DFT results

[Ru(C4H3O6)(H2O)3] dissolved in water, octahedral, doublet, ligand bound by 1 alcohol O and 2 carboxyl O, protonated at alcohol O; ligand, in any protonation state: L-tartrate by B3LYP-D4/C-PCM with 12 explicit outer waters → mean bond length from Ru to the ligand's alcohol O 1.960 Å, ⟨r(Ru–O_carboxyl)⟩ 2.045 Å, average Ru–O distance to the coordinated water molecules 2.093 Å, hydrogen-bond number NHB (donor: solute, acceptor: outer waters) 5, number of hydrogen bonds accepted from outer-sphere water molecules 6